Simulation summary

We ran r2SCAN-D4//ωB97X-D3(BJ) on the neutral Cl loss channel in DEA to gaseous GeCl4(NH3) leaving GeCl3(NH3)⁻ as a loosely bound complex (remark: not checked against measurements) and found that its thermochemical threshold energy at 0 K is -0.13 eV.
We ran RPBE//rev-vdW-DF2 on CH3C(CH2)CH3(ads) on nitrogen-terminated ε-TaN(10-11) (remark: the same calculation in rev-vdW-DF2 missed its lab check) and found that its adsorption energy (negative if bound) is -0.57 eV and its formation energy (against CH4(g) and H2(g)) is 3.11 eV.